| Crystal | System | Method | Result |
|---|---|---|---|
| gaseous CCl4 | name: carbon tetrachloride | ωB97M-V//ωB97X-D3(BJ) | Cl 3p contribution to the orbital occupied by the extra electron in the strongly stretched anion 52 %; C 2p contribution to the orbital occupied by the extra electron in the strongly stretched anion 30 %; C 2s contribution to the orbital occupied by the extra electron in the strongly stretched anion 11 %; share of the extra electron's orbital in the much stretched anion that lies outside the free atoms' occupied shells 6 %; root-mean-square radius of the extra electron's orbital in the much stretched anion 2.0 Å |
| gaseous CHCl=CHCl | name: (Z)-1,2-dichloroethylene | ωB97M-V//ωB97X-D3(BJ) | Cl 3p contribution to the orbital occupied by the extra electron in the strongly stretched anion 44 %; C 2p contribution to the orbital occupied by the extra electron in the strongly stretched anion 41 %; C 2s contribution to the orbital occupied by the extra electron in the strongly stretched anion 8 %; root-mean-square radius of the extra electron's orbital in the much stretched anion 2.1 Å |